## Sn3N4 (P31c), neutral N vacancy (site 2 of 4), 28-atom cell
GGA-PBE results
calculated largest energy gap near the Fermi level: 0.947 eV
calculated highest occupied to lowest unoccupied eigenvalue gap: 0.000 eV
measured: undoped Sn3N4 (γ, spinel, Fd-3m): band gap = 1.55 eV

## CdI2-type SnSe2, isolated sheet, 2 layers
r2SCAN+rVV10 results
ionization energy: 6.27 eV